Calculated properties

ZrHf$_2$B$_6$ [P6/mmm, no. 191] was studied in r2SCAN+D3(BJ)-ATM, where its density of states within about 0.2 eV of the Fermi level equals 0.091 states/eV per atom.